Q: What does r2SCAN give for orthorhombic In2 O6 Sn1 Zn1 (Ibca) (temperature: 300)?
A: The lattice thermal conductivity along c at 300 K by the Boltzmann equation in r2SCAN is 5.45 W/(m K).

Task: estimate the Boltzmann equation in PET-MAD, on a structure that the potential relaxed and DFT didn't result for monoclinic Ge2 Na1 Te3 (C2/m) (temperature: 300).
Answer: share of the lattice thermal conductivity that is tunnelling between modes at 300 K by the Boltzmann equation in a learned potential 26.39 %, share of the heat-carrying phonons' scattering that is by four-phonon collisions at 300 K by the Boltzmann equation in a learned potential 10.7 %, free path beyond which half of the heat is carried at 300 K by the Boltzmann equation in a learned potential 7.6 nm, lattice thermal conductivity along a at 300 K by the Boltzmann equation in a learned potential 0.76 W/(m K), lattice thermal conductivity along b at 300 K by the Boltzmann equation in a learned potential 0.81 W/(m K) and lattice thermal conductivity along c at 300 K by the Boltzmann equation in a learned potential 0.41 W/(m K)

Task: estimate the r²SCAN+rVV10 result for monoclinic Ba2 Br1 P7 (P21/m).
Answer: density 3.70 g/cm³, energy above competing phases -28 meV/atom and cohesive energy 4.02 eV/atom

Q: What does r2SCAN give for antiperovskite Mn4N (Pm-3m)?
A: The density is 6.19 g/cm³, the energy above competing phases is -17 meV/atom, the cohesive energy is 3.85 eV/atom and the states at Fermi level is 0.44 per eV per atom.
Experimentally, it has a density of 6.76 g/cm³ (X-ray).